DFT results

## hexagonal Au6 Ca1 Zn6 (No. 191)
HISS results
DOS near E$_{F}$ (about ±0.4 eV): 0.288 states/eV per atom

## orthorhombic Al5 Cu3 Pt4 Ta2 Ti2 (No. 42)
DFT (PBEsol) results
DOS near E$_{F}$ (about ±0.4 eV): 0.647 states/eV per atom

## rhombohedral Ag1 Cu6 (No. 148)
r2SCAN meta-GGA results
DOS near E$_{F}$ (about ±0.4 eV): 0.286 states/eV per atom

## orthorhombic Al6 Co2 Ni3 Rh1 (No. 38), point defect Rh$_{\mathrm{Co}}^{0}$ (site 1 of 2), supercell of 24 atoms
HSE06 hybrid DFT results
DOS near E$_{F}$ (about ±0.4 eV): 0.293 states/eV per atom

## Zr6PdSn2 (P31m), Sb substituting for Sn, 1 in 6
r2SCAN+SOC results
DOS near E$_{F}$ (about ±0.4 eV): 0.879 states/eV per atom

## Y6Sb2As3Te (P-1), neutral Sb-on-As antisite (site 1 of 2), 36-atom cell
BEEF-vdW results
DOS near E$_{F}$ (about ±0.4 eV): 0.230 states/eV per atom

## ZrPd14In (P4/mmm)
DFT-LDA results
DOS near E$_{F}$ (about ±0.4 eV): 1.095 states/eV per atom

## D019 Fe$_{3}$Ga, point defect Na$_{\mathrm{Ga}}$, 1/6 substitution
MS-B86bl results
DOS near E$_{F}$ (about ±0.4 eV): 0.635 states/eV per atom
spin polarization near the Fermi level: -38.96 %
total spin moment per cell: 43.21 μ_B
largest local magnetic moment (spin contribution): 2.471 μ_B

## tetragonal Fe1 Ge4 Pt3 Y2 (No. 115)
DFT (PBEsol) results
DOS near E$_{F}$ (about ±0.4 eV): 0.530 states/eV per atom

## tetragonal Nb5 Te4 (No. 87), point defect Se$_{\mathrm{Te}}$, 1/12 substitution
rev-vdW-DF2 results
DOS near E$_{F}$ (about ±0.4 eV): 0.646 states/eV per atom

## Cr (Im-3m), neutral Cr interstitial, 32-atom cell
r2SCAN-L results
DOS near E$_{F}$ (about ±0.4 eV): 0.820 states/eV per atom

## bcc V
HSE06 hybrid DFT results
DOS near E$_{F}$ (about ±0.4 eV): 1.280 states/eV per atom

## orthorhombic ordered ScAs$_{0.25}$Sb$_{0.75}$ (No. 65), point defect Bi$_{\mathrm{As}}$, 1/4 substitution
SOGGA results
DOS near E$_{F}$ (about ±0.4 eV): 0.225 states/eV per atom

## cubic Ni6 Sn1 Y12 (No. 204), point defect Ag$_{\mathrm{Ni}}$, 1/12 substitution
r2SCAN meta-GGA results
DOS near E$_{F}$ (about ±0.4 eV): 0.792 states/eV per atom

## trigonal Ba3 Fe2 La1 O9 (No. 164), point defect La$_{\mathrm{i}}^{0}$, supercell of 30 atoms
WC results
DOS near E$_{F}$ (about ±0.4 eV): 0.242 states/eV per atom
spin polarization near the Fermi level: -69.01 %
total spin moment per cell: 13.01 μ_B
largest local magnetic moment (spin contribution): 3.635 μ_B

## Zr2WTiTe8 (P-1), Sc substituting for Zr, 1 in 6
optB88-vdW results
DOS near E$_{F}$ (about ±0.4 eV): 0.536 states/eV per atom